{"compound": "fluorine-doped 2H-WS₂ (P63/mmc) at a doping level of 7.7×10²⁰ atoms/cm³ (2.08% S-site substitution)", "system": "bulk layered crystal, periodic array of neutral dopants, at the undoped r2SCAN+rVV10 lattice, a competing form, site symmetry 3m", "method": "r2SCAN+rVV10", "remark": "not checked against measurements", "energy relative to the preferred form with site symmetry m [eV]": 0.24, "mean nearest-neighbor distance of F [Å]": 2.298, "displacement of F from the lattice site [Å]": 0.18, "magnetic moment per dopant [μB]": 0.96}
{"compound": "AlN (P63mc) with C on 2.78% of the Al sites (1.3×10²¹ cm⁻³)", "system": "periodic array of neutral dopants, at the undoped r2SCAN lattice, second-lowest competing form, site symmetry 3m", "method": "DFT (r2SCAN)", "remark": "not checked against measurements", "energy relative to the preferred form with site symmetry m [eV]": 1.22, "mean nearest-neighbor distance of C [Å]": 1.798, "shortest nearest-neighbor distance of C [Å]": 1.447, "longest nearest-neighbor distance of C [Å]": 1.915, "displacement of C from the lattice site [Å]": 0.19, "magnetic moment per dopant [μB]": 1}